At the PBEsol on HSE06 geometries level, C_N–Ca_Al in wurtzite AlN (charge +1, spin 1/2, about Cs symmetry, nucleus: Al with 4 N at 1.85 to 1.91 Å, 1.91 Å from the atom with the most spin, mean of 2 alike) (remark: this charge is never the stable one; the sign means little, as η is near 1) shows a ²⁷Al nuclear quadrupole coupling constant (NQCC) of 4.89 MHz.

At the DD-PBE0 on HSE06 geometries level, N_O–v_Al in theta-Al2O3 (space group C2/m, #12) (charge -1, spin 1/2, on the Al site with 4 O at a mean 1.77 Å and the O site with 3 Al at a mean 1.79 Å, about C1 symmetry, nucleus: Al with 5 O at 1.82 to 1.97 Å and 1 N at 2.02 Å, part of the defect, 2.02 Å from the atom with the most spin) (remark: this charge is never the stable one; the sign means little, as η is near 1) shows a ²⁷Al nuclear quadrupole coupling constant (NQCC) of -5.58 MHz.